Ga2AlPd4Sc in P4/mmm | MACE-MPA-0 (machine-learned potential) (remark: doubtful: it relaxed to a cell whose proportions differ from the given one's by over 8%) | elastic constant C44 50.14 GPa | νH 0.383 | longitudinal sound speed in the polycrystalline material 4.496 km s⁻¹ | transverse sound velocity vt of the polycrystalline aggregate 1.957 km s⁻¹ | Debye temperature (elastic) 264.0 K
NaLi2P in R3m | MACE-MPA-0 (machine-learned potential) | elastic constant C44 10.18 GPa | νH 0.240 | longitudinal sound speed in the polycrystalline material 6.355 km s⁻¹ | transverse sound velocity vt of the polycrystalline aggregate 3.717 km s⁻¹ | Debye temperature (elastic) 454.7 K
AgRbSe in P63/mmc | PBEsol | elastic constant C44 13.79 GPa | νH 0.270 | longitudinal sound speed in the polycrystalline material 3.253 km s⁻¹ | transverse sound velocity vt of the polycrystalline aggregate 1.827 km s⁻¹ | Debye temperature (elastic) 197.5 K
Ga5InSb5As in P3m1 | PET-OMat-S+D3(BJ) (machine-learned potential) | elastic constant C44 23.79 GPa | νH 0.270 | Vickers hardness (empirical model) 3.994 GPa | longitudinal sound speed in the polycrystalline material 3.906 km s⁻¹ | transverse sound velocity vt of the polycrystalline aggregate 2.192 km s⁻¹ | Debye temperature (elastic) 236.8 K